Computed values

r2SCAN gives fcc rhodium(111) electrodes sandwiching roughly 20 Å of melt-quenched TaN (mean of 3 small samples, listed from the bottom up, close-packed rows parallel, the two leads twinned) (remark: this method missed its lab check; a learned potential made the glass; it has moments that may be an artifact) a rigid work of separation (at the weakest rigid cut) of 3.60 J/m² and a relaxed work of separation (at the weakest rigid cut) of 3.32 J/m².

PBEsol on rescaled r2SCAN geometries gives (111) cleavage of ZrC in Fm-3m, no. 225 (interlayer spacing 1.36 Å at the cut, Zr termination on one face and C on the other) (remark: not checked against measurements; may be of another magnetic state) a rigid work of separation (both faces together, unrelaxed) of 11.01 J/m² and a peak traction (in rigid separation, estimated at r2SCAN's peak opening) of 66.2 GPa.

PBEsol predicts that the CsCl-type RuAl(110) / about 5 Å of melt-quenched TiN / CsCl-type RuAl(110) junction (best of 3 small samples by total energy, bottom/middle/top order, close-packed rows ∥ close-packed rows) (remark: the same calculation in r2SCAN missed its lab check; a learned potential made the glass; the film has reacted with the leads) has a rigid work of separation (at the weakest rigid cut) of 3.92 J/m², a relaxed work of separation (at the weakest rigid cut) of 2.61 J/m², a rigid work of separation (between the lower RuAl and the TiN) of 3.92 J/m² and a rigid work of separation (between the TiN and the upper RuAl) of 4.25 J/m².